Computed values

V₂RhNi₈ [C2/m] | r2SCAN | near-Fermi-level density of states (DOS, window half-width ≈ 0.4 eV) 1.125 states/eV per atom
Cr₂N [P4₂/mnm] | AM05 | formation energy per atom -0.53 eV atom⁻¹ [experimental value: Cr2N (P-31m): formation enthalpy = -126 kJ/mol (298 K)]
C₁₂H₈N₂Te₄ [P1̄], ε_biax = +1% in the (001) plane | MS0 | near-Fermi-level density of states (DOS, window half-width ≈ 0.4 eV) 0.080 states/eV per atom
LaCoH₆ [R3̄m] | PBEsol+SOC (remark: doubtful) | orientationally averaged effective hole mass (harmonic average) 4.532 m_0
CeIr₃B [Pm3̄m] | PBEsol | lowest Γ-point phonon frequency excluding acoustic modes (imaginary reported as negative) 46.01 cm^-1
Al₂TeO₆ [P3̄1m], biaxially strained by +3% in the (112̄0) plane, cell otherwise fixed | HSE03 | calculated minimum direct energy gap 2.767 eV
Mg₄NiPtS₈ [C2/m] | PET-OMAD-S (machine-learned potential) | volume 19.1 A^3/atom
PdSe [P63mc] | PET-OMat-S (machine-learned potential) (remark: doubtful: it includes the strain energy of another functional's geometry) | formation energy per atom -0.11 eV atom⁻¹
Cd₄GeSTe₄ [I4mm] | PBEsol | volume 26.7 A^3/atom
FeCo₃ [P4/mmm] | MGGAC | near-Fermi-level density of states (DOS, window half-width ≈ 0.2 eV) 0.596 states/eV per atom | spin polarization P close to the Fermi level -55.04 % | maximum atom-resolved spin moment 2.987 μB
InGa₃NAs₃ [P3m1] | r2SCAN | ρ 5.517 g/cm^3 | mean nearest-neighbour (NN) spacing 2.333 Å | lattice parameter a 3.888 Å | length of lattice vector c 12.94 Å | mean distance between the nitrogen site and the 4 closest atoms 2.260 Å
Mn₂Fe₃Al [P4/mmm], in the unit cell of Ti₂Fe₃Al | PBEsol+DMFT | largest screened d-shell local moment in the paramagnetic phase 2.517 μB | max. d-shell μ_inst 3.007 μB
TiVIr₆ [P6̄m2] | LDA | near-Fermi-level density of states (DOS, window half-width ≈ 0.2 eV) 0.634 states/eV per atom
Sr2PbB3P3O15 [C2], +3% uniaxial strain along [100] | PBEsol | strain energy E_s 3.814 meV atom⁻¹ | tension-positive uniaxial stress 3.594 GPa
U2Hf [P6/mmm] | PBEsol+SOC | near-Fermi-level density of states (DOS, window half-width ≈ 0.2 eV) 1.833 states/eV per atom
C₂H₆N₄Se₂ [P2₁/c], ε_biax = +0.5% in the (001) plane | r2SCAN+D3(BJ) | maximum first-shell C–neighbour separation r_max 1.484 Å